HISS+SOC run on BaIn2TeSe3 in C2, -3% (100) biaxial strain, out-of-plane dimension fixed finished: computed minimum direct energy gap = 2.736 eV
HSE run on MgCd2F6 in P-31m finished: computed minimum direct energy gap = 6.273 eV